DFT results

compound & space group & system & method & remark & isotropic component of the tin-119 hyperfine tensor [MHz] & axial component b of the tin-119 hyperfine tensor (A∥ = A_iso + 2b) [MHz] \\
\hline
rutile tin(IV) oxide & #136 & Cr_Sn, charge +1, spin 1/2, about D2h symmetry, nucleus: Sn with 6 O at 2.04 to 2.12 Å, 3.17 Å from the atom with the most spin, mean of 2 alike & DD-PBE0 on HSE06 geometries & the ground state is unsure; the isotropic part lacks core polarization & -373 & -11.2 \\